{"formula": "Mo5VTi2N4", "sg": "Pmm2, No. 25", "case": "neutral vacant Ti site (site 2 of 2), simulation box of 24 atoms", "xc": "OFR2", "density of states within about 0.4 eV of the Fermi level [states/eV per atom]": 0.603}
{"formula": "ordered Hf0.125Zr0.875N", "sg": "P-6m2, No. 187", "case": "C incorporated on the N sublattice (site 2 of 4), doped with 4.17% carbon", "xc": "HSE06", "density of states within about 0.4 eV of the Fermi level [states/eV per atom]": 0.206}
{"formula": "InNi2PdSb", "sg": "P3m1, No. 156", "case": "neutral vacant In site, simulation box of 30 atoms", "xc": "PBEsol", "density of states within about 0.4 eV of the Fermi level [states/eV per atom]": 0.592}
{"formula": "PdSrPO5", "sg": "C2/c, No. 15", "case": "neutral interstitial Li atom, simulation box of 32 atoms", "xc": "PBEsol", "density of states within about 0.4 eV of the Fermi level [states/eV per atom]": 0.211}